Computed values

When a gold-on-molybdenum substitution in γ-molybdenum monocarbide (1 in 18) is calculated with r²SCAN, the lattice constant a is 2.923 Å, the lattice constant c is 2.821 Å, the mean distance from the doped site to its 6 nearest neighbours is 2.342 Å and the change in volume per atom is 0.935 %.
We ran WC on Ta₃W₂Mo in P4/mmm, #123 and found that its density of states within about 0.4 eV of the Fermi level is 0.764 states/eV per atom.
When a neutral Ag vacancy (5-fold site) in Sr2Ag3InGa4 in P-4m2 (30-atom cell) is calculated with HLE17, the density of states within about 0.4 eV of the Fermi level is 0.511 states/eV per atom.
When a (112̄0)-oriented surface of Hf₃N in P6₃22, #182 (8.3 Å film) is calculated with optPBE-vdW (remark: doubtful: it includes the strain energy of another functional's geometry), the surface energy is 2.62 J/m2.
We ran r2SCAN+D4 on a (100)-oriented surface of Cd₂ZnS₂Te in Imm2, #44 (6.2 Å film) (remark: doubtful: the cells may differ in a second way, such as a distortion that only some of them made, so their differences needn't come from the stated change) and found that its electron affinity is 3.73 eV.
When Pb substituting for Tl (site 1 of 2) in CsRbTl2I4 in P2/m (1 in 8) is calculated with HSE, the lattice constant a is 9.279 Å, the lattice constant b is 5.181 Å, the lattice constant c is 8.922 Å, the mean distance from the doped site to its 6 nearest neighbours is 3.593 Å and the change in volume per atom is 0.087 %.
When a (100)-oriented surface of LuCo₂Ge₂ in I4/mmm, #139 (7.7 Å film) is calculated with vdW-DF-cx (remark: doubtful: it includes the strain energy of another functional's geometry), the surface energy is 2.17 J/m2.
We ran r²SCAN on a chromium-on-molybdenum substitution in Ti₂MoPd in P4/mmm, #123 (1 in 8) and found that its density of states within about 0.4 eV of the Fermi level is 0.705 states/eV per atom.
When MgTiNi in P4/nmm is calculated with r²SCAN, the lattice constant a is 3.006 Å, the lattice constant c is 10.37 Å, the density is 4.637 g/cm³, the mean distance to the nearest neighbour is 2.588 Å and the shortest distance between two atoms is 2.527 Å.
We ran HSE on a sulfur-on-phosphorus substitution (site 1 of 4) in Al₈P₅Sb₃ in Amm2, #38 (1 in 20) and found that its calculated gap between filled and empty levels is 0.000 eV.
When a (112̄0)-oriented surface of ilmenite-type nickel titanium trioxide (5.0 Å film) is calculated with HSE (remark: not the ground state), the ionization energy is 7.46 eV.
When a film with its surfaces parallel to the (111) planes of SrTl₃ (about 8 Å thick, with Ca for the outermost Sr) is calculated with HSEsol (remark: doubtful: the k-mesh, or the interpolation on it, may be too coarse), the density of states within about 0.2 eV of the Fermi level is 0.629 states/eV per atom.